Simulation summary

crystal  system  method  remark  result
thermal ALD of Mo on Mo(321) from Mo(CH2CHCH2)Cp(CO)2, then O2  doses: 10 Pa for 2 s then 100 Pa for 10 s, with 5 s purges  a mean-field microkinetic model on rev-vdW-DF2 (worse than guessing on published processes)  this model missed its lab check; every site acts as a step edge in the model; the precursor already loosens a ligand as it lands; the model has no sink for the precursor's carbon, so any that stays limits growth; saturation is unsure, as dense layers rebuild the surface; self-limited growth, with solid MoO2 favoured  net Mo deposition per ALD cycle at 200 °C 2.6 atoms/nm²
thermal ALD of Mo₃Si on Si-terminated Mo₃Si(110) using MoO₂Br₂ and then Si₃H₈  doses: 10 Pa for 2 s then 100 Pa for 10 s, with 5 s purges  a mean-field microkinetic model on rev-vdW-DF2 (worse than guessing on published processes)  this model missed its lab check; some by-products' volatility is assumed; saturation is unsure, as dense layers rebuild the surface; no growth of Mo3Si, with solid SiO2 favoured; that may be false, as this functional puts deposition too far uphill  net Mo deposition per ALD cycle at 200 °C 0.00 atoms/nm²; net Si deposition per ALD cycle at 200 °C 0.00 atoms/nm²; net Mo deposition per ALD cycle at 300 °C 0.00 atoms/nm²; net Si deposition per ALD cycle at 300 °C 0.00 atoms/nm²; net Mo deposition per ALD cycle at 400 °C 0.00 atoms/nm²; net Si deposition per ALD cycle at 400 °C 0.00 atoms/nm²
thermal-mode ALD of MoSi₂, step 1 Mo(CO)₆, step 2 SiH₂I₂, on the Si-terminated tetragonal MoSi₂(112) growth surface  doses: 10 Pa for 2 s then 100 Pa for 10 s, with 5 s purges  a mean-field microkinetic model on r2SCAN+rVV10//rev-vdW-DF2 (worse than guessing on published processes)  this model missed its lab check; the model has no sink for the precursor's carbon, so any that stays limits growth; saturation is unsure, as dense layers rebuild the surface; no growth of MoSi2; that may be false, as this functional puts deposition too far uphill  net Mo deposition per ALD cycle at 100 °C 0.00 atoms/nm²; net Si deposition per ALD cycle at 100 °C 0.00 atoms/nm²; net Mo deposition per ALD cycle at 200 °C 0.00 atoms/nm²; net Si deposition per ALD cycle at 200 °C 0.00 atoms/nm²; net Mo deposition per ALD cycle at 400 °C 0.0083 atoms/nm²; net Si deposition per ALD cycle at 400 °C 0.017 atoms/nm²